[scalar-relativistic LDA] isolated neutral Ar–Re atom pair, ΔE = E_pair − ΣE_atom, lowest electronic state identified (remark: not checked against measurements; lacks spin-orbit coupling, which matters here): E_int at R = 1 Å = 138.1 eV, E_int at R = 1.1 Å = 88.40 eV, E_int at R = 1.2 Å = 57.54 eV, E_int at R = 1.3 Å = 37.96 eV, E_int at R = 1.4 Å = 24.92 eV, E_int at R = 1.5 Å = 16.40 eV
[HSE06-D3(BJ)//r2SCAN+rVV10] clean Si(001)-2×1 (4-dimer supercell), reaction Ge2H6(g) → GeH3* + GeH3* (dissociative adsorption; the two halves go to facing atoms of two dimer rows) at whichever two nearby dimer atoms give the lowest path (bare Si and bare Si), A = 1.18 nm² per surface cell (remark: r2SCAN+rVV10 missed its lab check on barriers; a spin crossing wasn't calculated; a state with two lone dangling bonds may have a lower, spin-polarized form): barrier height referenced to the adsorbed state = 0.57 eV, apparent barrier referenced to separated reactants = -0.34 eV, Ea,overall (largest energy increase from any state to a later one) = 0.57 eV
[r2SCAN] C dangling bond (backed by three Si, a C adatom over a second-layer C) with added H near the interface of SiO2 on the polar faces of 4H-SiC (model 2), d = 0.4 Å into a-SiO2 from interface 1, 4H-SiC(0001) Si face / a-SiO2 (remark: one site in one model; a lower structure may be missing; the defect moves or rebonds away from this site; the same calculation in HSE06 missed its lab check): energy required to remove the H atom to a free neutral atom at fixed defect charge +1 = 2.16 eV, H binding energy EB w.r.t. the free atom in the p-type limit (EF at the VBM of 4H-SiC, positive means bound) = 3.17 eV
[rev-vdW-DF2] reaction Ni(iPr-dad)* → Ni* + iPr-dad* on Si-terminated NiSi2(111), iPr-dad: 1,4-diisopropyl-1,4-diazabutadiene (remark: the saddle has no imaginary mode on a rigid slab; the barrier may be too low, as DFT didn't follow the whole path): stretched Ni-N bond length in the TS geometry (bond breaking) = 2.71 Å, transition-state net Bader charge of the adsorbate = -1.73 e, zero-point energy contribution to the forward activation barrier = -0.02 eV
[ωB97M-V//ωB97X-D3(BJ)] gaseous SnF3(thf), name: trifluoro(tetrahydrofuran)tin (remark: not checked against measurements): electron affinity (adiabatic, anion in loosely held pieces) = 3.77 eV
[HISS] monoclinic HfZrO4 (hafnium zirconium oxide) (Pc, monoclinic), substitutional Pt on the Hf site (Pt(Hf)), total spin moment of 1 μB in the -3 charge state and 0 μB in the -4 charge state (remark: it has rearranged away from the named sites; one charge is never the lowest (negative U); one vibration describes it poorly; the host also self-traps holes; such values missed their lab check): emission FWHM at 0 K for hole capture in charge state -4 = 0.42 eV
[PBEsol ΔSCF on r2SCAN+rVV10 geometries] amorphous SiO2 with 4.1 OH per nm², C atom (in a molecule with no bond to the surface; bonded to 2 H, C and I) of intact adsorbed EtI, coverage 0.69 per nm² (remark: not checked against measurements; one small patch, and a learned potential made the glass; the surface is metastable, as it has a lower form): core-level C 1s binding-energy shift (relative to C bonded to 2 H, C and I in gaseous EtI) = -0.66 eV
[PBEsol] 4H-SiC (P63mc), Nb on C's site, 4H polytype, quasi-cubic (k) C site, charge +1, Nb relaxed off the site (remark: from a small supercell, whose images affect the defect strongly): on-site force constant of Nb along the softest direction = 18.2 eV/Å², on-site IFC of Nb (intermediate axis) = 28.1 eV/Å², on-site spring constant k_max of niobium in the direction of greatest stiffness = 36.6 eV/Å²